First-principles data

| formula | symmetry | functional | remark | electron-phonon resistivity at 295 K along [100] [μΩ cm] | electrical resistivity due to phonon scattering at 295 K, current along b [μΩ cm] | electron-phonon resistivity at 295 K along [001] [μΩ cm] | directionally averaged electron-phonon resistivity at 295 K [μΩ cm] |
|---|---|---|---|---|---|---|---|
| Nb3B4 | Immm, #71 | RPBE + Boltzmann transport | the same calculation in r2SCAN missed its lab check | 8.29 | 10.9 | 11.8 | 10.1 |